Simulation summary

- orthorhombic Zn<sub>2</sub>In in Cmcm: PBEsol (remark: doubtful) average volume per atom 17.9 Å³/atom
- orthorhombic Ga<sub>6</sub>AlAsSb<sub>6</sub> in Imm2, -0.5% uniaxial strain along [100]: PBEsol average volume per atom 27.6 Å³/atom
- monoclinic Zr<sub>2</sub>TiTe<sub>6</sub> in C2/m: LDA D(E) averaged from about 0.2 eV below to about 0.2 eV above E<sub>F</sub> 0.376 states/eV per atom
- tetragonal TaV<sub>3</sub>P<sub>2</sub> in I4mm: r2SCAN+SOC D(E) averaged from about 0.2 eV below to about 0.2 eV above E<sub>F</sub> 0.676 states/eV per atom
- Au5AgSi in P4/mmm: r2SCAN+rVV10 (remark: doubtful) D(E) averaged from about 0.2 eV below to about 0.2 eV above E<sub>F</sub> 0.317 states/eV per atom
- rhombohedral Al<sub>4</sub>P<sub>3</sub>As in R-3m: HSE06 heat of formation -0.36 eV/atom
- orthorhombic In<sub>3</sub>VO<sub>4</sub> in Imm2: r2SCAN heat of formation -1.64 eV/atom
- cubic ZrPtGe in F-43m: PBEsol heat of formation -1.03 eV/atom
- monoclinic Rb<sub>2</sub>NaRhI<sub>4</sub>Br<sub>2</sub> in C2/m: r2SCAN (remark: doubtful) reciprocal of the direction-averaged inverse hole effective mass 1.270 m_e
- hexagonal Ni<sub>3</sub>ZnSi<sub>2</sub> in P6/mmm: HSE06 (remark: doubtful: it includes the strain energy of another functional's geometry) heat of formation -0.44 eV/atom
- tetragonal Nb<sub>2</sub>CuGe in P4/mmm: MACE-MPA-0 (machine-learned potential) bulk modulus B 186 GPa
- rhombohedral Li<sub>4</sub>RaSb<sub>2</sub> in R-3m, -0.5% biaxial strain in the (0001) plane: HSEsol minimum optical phonon frequency ω<sub>min</sub> at the Γ point (imaginary modes negative) 61.62 cm-1
- trigonal TlCdInBr<sub>6</sub> in P312: optB88-vdW heat of formation -1.11 eV/atom
- monoclinic LaYSe<sub>4</sub> in C2/m: r2SCAN static dielectric constant κ 12.7
- trigonal NaSnAs in P3m1: LDA (remark: doubtful: the gap is so narrow that the bands may be inverted) effective mass of electrons 0.21 m_e
- monoclinic CuPt<sub>7</sub>Ge<sub>2</sub> in Cm: PBEsol bulk modulus B 212 GPa
- Heusler TiFe2Sn in Fm-3m, +5.4% shear strain between [001] and [110]: HSE06 (remark: without LO-TO splitting) ω<sub>max</sub>(Γ) 306 cm-1
- rhombohedral Al<sub>7</sub>P<sub>2</sub>As<sub>3</sub>Sb<sub>2</sub> in R3m, +3% biaxial strain in the (10-10) plane, other dimensions held: PBEsol energy relative to the unstrained structure 20.87 meV/atom, average in-plane stress (tensile positive) 4.391 GPa
- Sc2InAlN4 in R3m, +0.75% biaxial strain in the (0001) plane: PET-OMAD-S (machine-learned potential) average volume per atom 10.9 Å³/atom
- trigonal Ca<sub>2</sub>FeO<sub>3</sub> in P-3m1: PBEsol average volume per atom 11.9 Å³/atom
- hexagonal NaBeSb in P6<sub>3</sub>/mmc: r2SCAN+D3(BJ) heat of formation -0.28 eV/atom
- Zn2Ga2Sn2Sb5P in C2: HSEsol+SOC average volume per atom 28.3 Å³/atom
- Cd2SiSeS3 in P1: PBEsol minimum optical phonon frequency ω<sub>min</sub> at the Γ point (imaginary modes negative) 60.03 cm-1
- CsLiZnF6 in P312, +1.5% shear strain between [11-20] and [1-100]: PBEsol minimum optical phonon frequency ω<sub>min</sub> at the Γ point (imaginary modes negative) 60.76 cm-1